Simulation summary

We ran r2SCAN+rVV10 on the (211) surface of CsCl-type PdSc and found that its surface energy is 1.67 J/m².

We ran DFT (PBE) on the (001) surface of Pt2AuCd [P2/m] and found that its surface energy is 0.76 J/m².

When the (001) surface of Au2Be [I4/mmm] is calculated with DFT (PBE), the surface energy is 0.66 J/m².

When the (011) surface of WON [P21/c] is calculated with r2SCAN meta-GGA, the surface energy is 0.98 J/m².